Computed values

formula	case	functional	remark	shortest nonbonded distance from adsorbate H to surface O [Å]	largest change in C-C bond length on adsorption [Å]
2,2,6,6-tetramethyl-3,5-heptanedione (enol) adsorbed on amorphous SiO2 with 4.1 F per nm²	coverage 0.69 per nm², intact	r2SCAN+rVV10	one small patch, and a learned potential made the glass; the surface is metastable, as it has a lower form	2.40	0.013